First-principles data

- ordered Cd0.5Zn0.5Cl2, two-dimensional structure: PBE+U CBM depth below vacuum 3.49 eV
- Sn5S9Se, sheet: r²SCAN (remark: doubtful) CBM depth below vacuum 5.18 eV
- SnGeSb4Te8, sheet: PBE (remark: doubtful) CBM depth below vacuum 4.89 eV
- MoSTe, sheet, +1% uniaxial strain along a shortest lattice vector: HSE06@PBE (remark: doubtful) CBM depth below vacuum 4.52 eV